First-principles data

crystal & symmetry & case & functional & tin Bader net charge in the minimum-energy state [e] & local magnetic moment on Sn in the most stable configuration [μ_B] & relaxation volume in the lowest-energy state [Å³] & minimum Sn-Si distance in the ground state [angstrom] & minimum Sn-Zr distance in the ground state [angstrom] \\
\hline
orthorhombic ZrSi₂ (zirconium silicide) & Cmcm, no. 63 & Sn diffusion via vacancies, substitutional on the Si site, bound to V_Si, lattice parameters c < a < b & r²SCAN & -0.32 & 0 & 4.6 & 2.70 & 2.90 \\